{"compound": "ZrCd", "space_group": "P4/nmm", "system": "(100) surface, 9.2 Å film", "method": "PBEsol", "work function [eV]": 3.62}
{"compound": "Y7Pd2S2", "system": "(010) film, about 15 Å thick (on the ordered crystal's own axes)", "method": "HSE06", "work function [eV]": 3.68}
{"compound": "iron(0001) surface", "space_group": "R-3m", "system": "3.9 Å film", "method": "BEEF-vdW", "work function [eV]": 5.22, "expt.": "Fe (Im-3m): work function 4.5 eV (approximate value)"}
{"compound": "CrPd3Au", "space_group": "C2/c", "system": "(001) surface, 9.0 Å film", "method": "HSE06", "remark": "not the ground state", "work function [eV]": 4.83}
{"compound": "K2AlF6", "system": "thin film exposing the (10-10) face, about 10 Å thick (on the ordered crystal's own axes), with Na for the outermost K", "method": "TM", "work function [eV]": 8.38}
{"compound": "MoPt(110) surface", "space_group": "Pmma", "system": "5.8 Å film", "method": "LDA", "work function [eV]": 4.91}
{"compound": "Ag5Al2(10-11) surface", "space_group": "R-3m", "system": "5.0 Å film", "method": "vdW-DF-C09", "remark": "doubtful: the cells may differ in a second way, such as a distortion that only some of them made, so their differences needn't come from the stated change", "work function [eV]": 4.26}
{"compound": "SbVS4", "space_group": "P2/m", "system": "2D sheet, 2 layers", "method": "rev-vdW-DF2", "work function [eV]": 5.87}